{"compound": "decomposition of adsorbed CCHCHCCC to adsorbed CCHCHCC and adsorbed atomic carbon on the Ru(10-11) surface", "method": "rev-vdW-DF2", "transition-state C–C bond length for the bond being broken [Å]": 1.92, "magnitude of the imaginary frequency at the transition state in the rigid-slab approximation [cm^-1]": 450, "q_ads(TS), net Bader charge [e]": -1.70, "ΔZPE‡ (forward) [eV]": -0.06}